Simulation summary

crystal	space group	theory	remark	formation energy per atom [eV per atom]
orthorhombic Sr$_2$ZrSnO$_6$	Amm2	PBE	doubtful: it includes the strain energy of another functional's geometry	-2.74